With PET-OMat-S (machine-learned potential), we obtain for rhombohedral LaRu$_2$BiO$_6$ [No. 155] a lowest optical phonon at the zone centre (negative if imaginary) of -148.1 cm⁻¹. With PET-OMat-S (machine-learned potential), we obtain for FeIr3 [Pm-3m] (remark: not the ground state) a lowest optical phonon at the zone centre (negative if imaginary) of 102.5 cm⁻¹. Calculations on rutile SnO2 [P42/mnm] (-2% biaxial strain in the (110) plane) with DFT (r2SCAN) yield a lowest optical phonon at the zone centre (negative if imaginary) of 85.13 cm⁻¹. Calculations on Au2BrF [I41md] with r2SCAN+D3(BJ)-ATM yield a lowest optical phonon at the zone centre (negative if imaginary) of 47.65 cm⁻¹. With PET-OMat-S (machine-learned potential), we obtain for Mg2CdZn3O6 [R3] (-1.2% uniaxial strain along [0001]) a lowest optical phonon at the zone centre (negative if imaginary) of 75.83 cm⁻¹. Calculations on monoclinic ordered SnS$_{1.25}$Se$_{0.75}$ [No. 8] with MACE-MPA-0 (machine-learned potential) yield a lowest optical phonon at the zone centre (negative if imaginary) of 51.56 cm⁻¹. Calculations on monoclinic ordered Ba$_{0.5}$Sr$_{0.5}$Pd$_2$Bi$_2$ [No. 12] with PET-OMAD-S (machine-learned potential) yield a lowest optical phonon at the zone centre (negative if imaginary) of 37.12 cm⁻¹. Calculations on Mn2Fe2N [Cmmm] with PET-OMat-S (machine-learned potential) yield a lowest optical phonon at the zone centre (negative if imaginary) of 75.27 cm⁻¹. Calculations on hexagonal MoPb$_2$ [No. 180] with PET-OMat-S (machine-learned potential) yield a lowest optical phonon at the zone centre (negative if imaginary) of 34.25 cm⁻¹. With GFN1-xTB (tight binding), we obtain for monoclinic Ge$_2$Si [No. 12] (-0.5% biaxial strain in the (001) plane) a lowest optical phonon at the zone centre (negative if imaginary) of 69.72 cm⁻¹. With Stillinger-Weber (force field), we obtain for Zn3HgSe4 [Pm] a lowest optical phonon at the zone centre (negative if imaginary) of 57.87 cm⁻¹. With SevenNet-0 (machine-learned potential), we obtain for rhombohedral MgZn$_5$O$_6$ [No. 146] a lowest optical phonon at the zone centre (negative if imaginary) of 101.5 cm⁻¹. With DFT-PBEsol, we obtain for cubic ordered Hf$_{0.75}$Ti$_{0.25}$O$_2$ [No. 215] a lowest optical phonon at the zone centre (negative if imaginary) of 104.7 cm⁻¹, a mean electronic relative permittivity of 5.540, a long-wavelength refractive index (mean over directions) of 2.354 and a birefringence (extraordinary less ordinary index) of 0.000. With PBEsol+D3, we obtain for hexagonal indium(II) telluride [No. 194] a lowest optical phonon at the zone centre (negative if imaginary) of 18.37 cm⁻¹. With DFT-PBEsol, we obtain for NiAs-type nickel monotelluride [No. 194] (-0.5% biaxial strain in the (0001) plane) a lowest optical phonon at the zone centre (negative if imaginary) of 105.0 cm⁻¹. Calculations on rhombohedral ordered ZnSe$_{0.5}$Te$_{0.5}$ [No. 160] with MACE-MPA-0 (machine-learned potential) yield a lowest optical phonon at the zone centre (negative if imaginary) of 44.63 cm⁻¹. Calculations on rhombohedral ordered Ge$_{0.25}$Si$_{0.75}$ [No. 160] (+3% biaxial strain in the (0001) plane, other dimensions held) with GFN1-xTB (tight binding) yield a lowest optical phonon at the zone centre (negative if imaginary) of 83.26 cm⁻¹. With DFT-PBE, we obtain for hexagonal close-packed metallic lithium (+5.4% shear strain between [11-20] and [1-100]) a lowest optical phonon at the zone centre (negative if imaginary) of 104.5 cm⁻¹. Calculations on trigonal Al$_2$MoO$_6$ [No. 162] with DFT-PBEsol yield a lowest optical phonon at the zone centre (negative if imaginary) of 255.7 cm⁻¹, a mean electronic relative permittivity of 6.415, a long-wavelength refractive index (mean over directions) of 2.533 and a birefringence (extraordinary less ordinary index) of 0.361. Calculations on Zn3Sn2Te5 [C2/m] with PET-MAD-S 1.6 (machine-learned potential) yield a lowest optical phonon at the zone centre (negative if imaginary) of -86.70 cm⁻¹. With PET-OMAD-S+D3(BJ) (machine-learned potential), we obtain for monoclinic InB$_4$N$_3$As$_2$ [No. 8] a lowest optical phonon at the zone centre (negative if imaginary) of -110.5 cm⁻¹. Calculations on α-NaS [P-62m] (at 2 GPa) with DFT-PBE (remark: doubtful) yield a lowest optical phonon at the zone centre (negative if imaginary) of 71.05 cm⁻¹. With DFT-PBEsol, we obtain for Sc2InAl2N5 [R-3m] a lowest optical phonon at the zone centre (negative if imaginary) of 99.71 cm⁻¹, a mean electronic relative permittivity of 8.565 and a long-wavelength refractive index (mean over directions) of 2.927. With AM05, we obtain for Li3N [P6/mmm] (+1% biaxial strain in the (0001) plane, other dimensions held) a lowest optical phonon at the zone centre (negative if imaginary) of -60.38 cm⁻¹.